Computed values

C<sub>2</sub>H<sub>4</sub>O<sub>2</sub>SSe (Pc), at 1.5 GPa by rev-vdW-DF2 -> m<sub>e</sub>* 0.94 m0
β-O (R-3m), +2% biaxial strain in the (0001) plane, other dimensions held by HSEsol -> m<sub>e</sub>* 2.75 m0
C<sub>26</sub>H<sub>12</sub>S<sub>8</sub> (P-1) by PBEsol+D3(BJ) (remark: doubtful) -> m<sub>e</sub>* 3.18 m0
Cd6ZnS2Se5 (R3m), -3.6% biaxial strain in the (0001) plane, other dimensions held by DFT (r2SCAN) -> m<sub>e</sub>* 0.12 m0
Pb<sub>4</sub>CdS<sub>4</sub>Te (I4/m), -0.5% uniaxial strain along [100] by DFT (r2SCAN) -> m<sub>e</sub>* 0.23 m0
2H-MoTe2 (P63/mmc), +1.5% biaxial strain in the (11-20) plane, other dimensions held by r2SCAN+rVV10 (remark: doubtful) -> m<sub>e</sub>* 0.55 m0
orthorhombic perovskite KNbO<sub>3</sub> by hybrid DFT (HSE06) -> m<sub>e</sub>* 0.53 m0
MgZn<sub>6</sub>S<sub>6</sub>Se (R3m), +1% biaxial strain in the (0001) plane by DFT (PBEsol) -> m<sub>e</sub>* 0.16 m0
Ag<sub>2</sub>MgSnSTe<sub>3</sub> (Cc) by DFT (r2SCAN) -> m<sub>e</sub>* 0.12 m0
Mg2Zn3SSe4 (R3m), +3% biaxial strain in the (10-10) plane by DFT (PBEsol) -> m<sub>e</sub>* 0.13 m0
In<sub>2</sub>Ga<sub>3</sub>Al<sub>2</sub>P<sub>7</sub> (R3m), +0.75% uniaxial strain along [1-100] by DFT (PBEsol) (remark: doubtful) -> m<sub>e</sub>* 0.13 m0
RaZn<sub>2</sub>P<sub>2</sub> (P-3m1) by DFT (PBEsol) -> m<sub>e</sub>* 0.32 m0